Computed values

| compound | case | method | result |
|---|---|---|---|
| [CrO2F2(OH)]− in water | five-coordinate TBP, S = 0 | B3LYP-D4/C-PCM with no outer waters | shortest bond length from Cr to F 1.832 Å; longest bond length from Cr to F 1.872 Å; bond length from Cr to oxo 1.574 Å; bond length from Cr to hydroxide 1.840 Å |
| aqueous [CrF3(OH)2(H2O)]²⁻ | octahedral, quartet | B3LYP-D4/C-PCM with no outer waters | shortest bond length from Cr to F 1.930 Å; longest bond length from Cr to F 1.962 Å; shortest bond length from Cr to hydroxide 1.941 Å; longest bond length from Cr to hydroxide 1.966 Å; bond length from Cr to water 2.179 Å |